Computed values

With PBEsol+D3(BJ), we obtain for a substitutional N impurity at the O site (N_O) in La₃SeO₃ [R3̄] (4.17% N doping) a net spin magnetic moment per cell of 1.009 μB and a maximum site-projected spin moment of 0.127 μB.